Formula & Space group & Case & Theory & Result \\
\hline
Co$_9$Se$_8$ & I4/mmm & neutral selenium-site vacancy (5-fold site), 34 atoms per supercell & DFT-PBEsol & mean outward displacement of first-shell atoms from the defect site -0.051 Å; maximum change in position of a host atom 0.128 Å \\
Ba$_5$Ga(110) & P4/mmm & 5.8-Å-thick slab & rVV10 & density of states N(E) averaged over approximately E$_F$ ± 0.2 eV 1.608 states/eV per atom \\